Computed values

Crystal & Space group & System & Functional & Result \\
\hline
ZrGeSi2O8 & C2/m, no. 12 & pressure: 4 GPa & AM05 & m_e* 1.00 m_e \\
Mo5W3 & C2, no. 5 & (001) plane strained biaxially by +2.4% & DFT (r2SCAN) & mean density of states in a window of roughly ±0.2 eV centred on E_F 0.523 states/eV per atom; mean in-plane normal stress in the tension-positive convention 10.58 GPa \\